Simulation summary

When C14H24N2NiO15P4 in C2/c (under 1.5 GPa) is calculated with PBEsol+SOC, the largest local magnetic moment (spin contribution) is 1.549 μB and the max. abs. orbital moment on a single atom is 0.120 μB. When the francium chromium sulfide FrCrS2 in R-3m (moments aligned in the same direction) is calculated with HSE06 hybrid DFT, the largest local magnetic moment (spin contribution) is 2.913 μB. When Li2MnAs2O7 in C2/c is calculated with r2SCAN meta-GGA, the largest local magnetic moment (spin contribution) is 4.530 μB. We ran HSEsol on Ba3Tb2O5Cl2 in I4/mmm (-1.2% biaxial strain in the (110) plane) and found that its largest local magnetic moment (spin contribution) is 5.848 μB. We ran r2SCAN meta-GGA on HfCrRuAl in F-43m (spins parallel) and found that its largest local magnetic moment (spin contribution) is 3.049 μB. When FeCl2F6 in R-3 (under 6 GPa) is calculated with MN12-SX, the largest local magnetic moment (spin contribution) is 2.724 μB. We ran HSE03 on the vanadium molybdenum oxide V2MoO6 in P-31m (at the lattice parameters of Ta2MoO6) and found that its largest local magnetic moment (spin contribution) is 1.714 μB. When the strontium iron tantalum oxide Sr2FeTaO6 in Fm-3m is calculated with SCAN, the largest local magnetic moment (spin contribution) is 4.156 μB.